When the reaction O-AlMe2* + tBuOH → O-AlMe(OtBu)* + CH4 (co-reactant's ligand exchange; following O-H* + AlMe3 → O-AlMe2* + CH4; the grafted Al is bonded to one O and one OH of the surface) on α-cristobalite SiO2(101) with 4.9 single silanols per nm² (1.63 nm² cell) is calculated with HSE06-D3(BJ)//r²SCAN+rVV10, the lowest unoccupied level of the slab (after the step, with any gaseous product gone, relative to vacuum) is -0.98 eV.